{"formula": "H adatom on Ru(0001) precovered with 3.8 CO per nm²", "case": "periodic surface cell of 1.59 square nanometres", "xc": "rev-vdW-DF2", "remark": "this method missed its lab check on clean surfaces; the clean surface's cell may differ in width", "ΔΔE_ads vs. clean surface (positive = weaker binding) [eV]": 0.06}
{"formula": "MoO2(acac)2 adsorbed on Mo(110) precovered with 24.0 B per nm²", "case": "1.75 nm² cell, acac: acetylacetonate", "xc": "rev-vdW-DF2", "remark": "this method missed its lab check on clean surfaces; a ligand has nearly left the adsorbed molecule; an adsorbed state may be short-lived; the search may have missed a lower arrangement of the layer; it binds differently on the clean surface", "ΔΔE_ads vs. clean surface (positive = weaker binding) [eV]": 3.03}